DFT results

Crystal	Case	Method	Remark	Result
H-covered Si(001)-2×1, strained by −3.0% in its plane	reaction H* + H* → H2(g) (recombinative desorption) with one atom from each of two neighbouring top atoms that aren't dimerised (SiH-H and SiH-H), 2.22 nm² cell	transition-state theory on ωB97M-V//r²SCAN+rVV10	r2SCAN+rVV10 missed its lab check on barriers; a lower path may exist	log10 of the rate constant of crossing the barrier in s⁻¹ (400 °C) -8.0; log10 of the rate constant of crossing the barrier in s⁻¹ (600 °C) -3.0; log10 of the rate constant of crossing the barrier in s⁻¹ (800 °C) 0.1; log10 of the rate constant of crossing the barrier in s⁻¹ (1000 °C) 2.2
α-quartz SiO2(10-10) with 7.6 vicinal silanols per nm²	etch step (*O)3SiF + HF(g) + H2O(g) → (*O)2SiF2 + *OH + H2O(g) (HF breaking the Si-O back bond, with H2O as the proton's relay), 1.31 nm^2 surface supercell	transition-state theory on ωB97M-V//r²SCAN+rVV10	r2SCAN+rVV10 missed its lab check on barriers; a higher saddle may lie on the way; a lower path may exist; the reference surface relaxed to a lower form	log10 of the rate constant of crossing the barrier in s⁻¹ (from the adsorbed state, 25 °C) -16.3; log10 of the rate constant of crossing the barrier in s⁻¹ (from the adsorbed state, 250 °C) -4.5; log10 of the rate constant of crossing the barrier in s⁻¹ (from the adsorbed state, 600 °C) 1.7
otherwise hydrogen-terminated Ge(110) surface	reaction Sb(CH3)3(g) → Sb(CH3)2* + CH3* (dissociative adsorption) at two bonded surface atoms (bare Ge and bare Ge), periodic surface cell, 1.36 nm²	transition-state theory on HSE06-D3(BJ)//r²SCAN+rVV10	r2SCAN+rVV10 missed its lab check on barriers; a higher saddle may lie on the way	log10 of the rate constant of crossing the barrier in s⁻¹ (from the adsorbed state, 300 °C) -1.9; log10 of the rate constant of crossing the barrier in s⁻¹ (from the adsorbed state, 400 °C) 0.2; log10 of the rate constant of crossing the barrier in s⁻¹ (from the adsorbed state, 500 °C) 1.8
β-Si3N4(0001) with respective NH2 and NH surface densities of 6.0 and 6.0 nm⁻²	reaction N-H* + SiHCl3 → N-SiCl3* + H2 (first ligand exchange), slab area 1.50 nm² per cell	transition-state theory on r²SCAN+rVV10	this method missed its lab check on barriers	log10 of the rate constant of crossing the barrier in s⁻¹ (from the adsorbed state, 300 °C) 1.6; log10 of the rate constant of crossing the barrier in s⁻¹ (from the adsorbed state, 400 °C) 3.1
Cl-terminated Si0.5Ge0.5(100)-(2×1) surface with one Cl per dimer atom	etch step (*Si)SiCl3 + Cl(g) → *Si• + SiCl4(g) (Cl• breaking the last Si-Si back bond; once the site has reacted with 2 Cl2), 1.22 nm^2 surface supercell	transition-state theory on rev-vdW-DF2//r²SCAN+rVV10	r2SCAN+rVV10 missed its lab check on barriers; includes the strain of a crowded layer; one random arrangement of the alloy; semilocal DFT tends to lower or remove radicals' barriers	log10 of the rate constant of crossing the barrier in s⁻¹ (from the adsorbed state, 25 °C) 5.7; log10 of the rate constant of crossing the barrier in s⁻¹ (from the adsorbed state, 250 °C) 8.5; log10 of the rate constant of crossing the barrier in s⁻¹ (from the adsorbed state, 600 °C) 10.0
clean m-HfO2(001)	etch step *OH + *OH → *O + H2O(g) (H2O forming from OH and a neighbouring OH; once the site has reacted with 2 HBr), 1.06 nm^2 surface supercell	transition-state theory on ωB97M-V//r²SCAN+rVV10	not checked against measurements; the initial surface may have a lower form; the products lie above the transition state; the surface is metastable, as it has a lower form	log10 of the rate constant of crossing the barrier in s⁻¹ (25 °C) -11.4; log10 of the rate constant of crossing the barrier in s⁻¹ (250 °C) -0.9; log10 of the rate constant of crossing the barrier in s⁻¹ (600 °C) 4.6
hydroxyl-terminated α-Al2O3(0001), 15.3 bridging OH per nm²	reaction O-H* + O-ZrCl3* → (O)2ZrCl2* + HCl (later ligand exchange; following O-H* + ZrCl4 → O-ZrCl3* + HCl; the grafted Zr is bonded to one O and two OH of the surface), periodic surface cell, 1.37 nm²	transition-state theory on ωB97M-V//r²SCAN+rVV10	r2SCAN+rVV10 missed its lab check on barriers; other bonds change too; the products lie above the transition state	log10 of the rate constant of crossing the barrier in s⁻¹ (100 °C) -8.3; log10 of the rate constant of crossing the barrier in s⁻¹ (200 °C) -3.7; log10 of the rate constant of crossing the barrier in s⁻¹ (300 °C) -0.7; log10 of the rate constant of crossing the barrier in s⁻¹ (400 °C) 1.4
F-covered bixbyite In2O3(111) with 3.4 F atoms per nm²	ligand transfer F* + Sn(acac)2 → acac* + SnF(acac), which hands acac to a top In atom (originally bonded to 3 O and 3 F), 1.78 nm^2 surface supercell	transition-state theory on rev-vdW-DF2//r²SCAN+rVV10	r2SCAN+rVV10 missed its lab check on barriers; a higher saddle may lie on the way; a lower path may exist; the barrier may be largely the molecule's release from another site; the products lie above the transition state	log10 of the rate constant of crossing the barrier in s⁻¹ (from the adsorbed state, 150 °C) 2.4; log10 of the rate constant of crossing the barrier in s⁻¹ (from the adsorbed state, 250 °C) 4.4; log10 of the rate constant of crossing the barrier in s⁻¹ (from the adsorbed state, 350 °C) 5.8